intermetallic RhZn₂ (space group I4₁/amd, tetragonal) was studied in r²SCAN, where its net magnetization equals 0.00 μB per atom.
intermetallic Na₂HgTl₃Bi₂ (space group Cmmm, orthorhombic) was studied in r²SCAN, where its net magnetization equals 0.00 μB per atom.
Within r²SCAN, Ni3AuAs2Se2 (space group P-3m1) is found to have a net magnetization of 0.00 μB per atom.
MgNiO₂HF (space group Pmmn, orthorhombic) was studied in r²SCAN+U, where its net magnetization equals 0.00 μB per atom.
Ba₂KBrO₆ (space group Fm3̄m, cubic) was studied in r²SCAN, where its net magnetization equals 0.00 μB per atom.
Within r²SCAN, BeYO₂F (space group C222₁, orthorhombic) is found to have a net magnetization of 0.00 μB per atom.
Within r²SCAN, Cd3Zn2Al2Te8 (space group F222) is found to have a net magnetization of 0.00 μB per atom.
Within r²SCAN, HoGa3 (space group R-3m) (remark: 4f moments left out) is found to have a net magnetization of 0.00 μB per atom.
Within PBE, silver tellurate (Ag₂TeO₄) (space group Fddd, orthorhombic) is found to have a net magnetization of 0.00 μB per atom.
Within r²SCAN, the calcium nickel cobalt nitride Ca₂NiCoN₂ (space group P4₂/mnm, tetragonal) is found to have a net magnetization of 0.17 μB per atom.
Within r²SCAN, full-Heusler SnMnPd₂ is found to have a net magnetization of 1.09 μB per atom. Experimentally, it has a saturation moment per atom of 1.05 μB (ground state).
Within r²SCAN, LaNi4Si4 (space group Cmcm) is found to have a net magnetization of 0.00 μB per atom.
Within r²SCAN+rVV10, double perovskite OsCrCa₂O₆ is found to have a net magnetization of 0.00 μB per atom.
Within PBE, intermetallic MgZr₂Nb (space group Fm3̄m, cubic) is found to have a net magnetization of 0.00 μB per atom.
Within r²SCAN, the calcium mercury germanide CaHgGe (space group P6₃mc, hexagonal) is found to have a net magnetization of 0.00 μB per atom.
Na₂ICl₃ (space group R3̄m, rhombohedral) was studied in r²SCAN, where its net magnetization equals 0.00 μB per atom.
Within r²SCAN, the tungsten molybdenum carbide W₄MoC₅ (space group P6̄m2, hexagonal) is found to have a net magnetization of 0.00 μB per atom.
the sodium iron selenide Na₂FeSe₂ (space group Ibam, orthorhombic) was studied in r²SCAN+rVV10, where its net magnetization equals 0.00 μB per atom.
Within PBE, YPd2Ge (space group Pnma) is found to have a net magnetization of 0.00 μB per atom.
Within r²SCAN, ferric sulfide (Fe₂S₃) (space group P4̄, tetragonal) is found to have a net magnetization of 0.00 μB per atom.
Within r²SCAN, the lithium beryllium nitride Li₅Be₄N₃ (space group R3̄m, rhombohedral) is found to have a net magnetization of 0.00 μB per atom.
BeCN₂ (space group P4₂/mmc, tetragonal) was studied in PBE, where its net magnetization equals 0.00 μB per atom.
Within PBEsol, the manganese platinum oxide MnPt₃O₆ (space group Cmmm, orthorhombic) is found to have a net magnetization of 0.00 μB per atom.
Within r²SCAN+U, KY2NiO5 (space group Pnma) (remark: the magnetic order is undecided) is found to have a net magnetization of 0.11 μB per atom.
Within r²SCAN, the iron nickel germanide Fe₄Ni₅Ge₃ (space group P4/mmm, tetragonal) is found to have a net magnetization of 0.00 μB per atom.
Within r²SCAN0, the sodium beryllium chloride NaBeCl₃ (space group C2/m, monoclinic) is found to have a net magnetization of 0.00 μB per atom.
Within r²SCAN+U, FeTiReO7 (space group R3) is found to have a net magnetization of 0.00 μB per atom.
the vanadium iron phosphide VFe₂P (space group I4/mmm, tetragonal) was studied in r²SCAN, where its net magnetization equals 0.00 μB per atom.
Ti₂Sm₂O₅S₂ (space group I4/mmm, tetragonal) was studied in PBE (remark: 4f moments left out), where its net magnetization equals 0.00 μB per atom.
Na4GeO4 (space group P-421c) was studied in r²SCAN, where its net magnetization equals 0.00 μB per atom.
LiSnTeI (space group P4/mmm) was studied in r²SCAN+rVV10, where its net magnetization equals 0.00 μB per atom.
Within PBE, Ta₃Hf₃Ge₂Si (space group P4/nmm, tetragonal) is found to have a net magnetization of 0.00 μB per atom.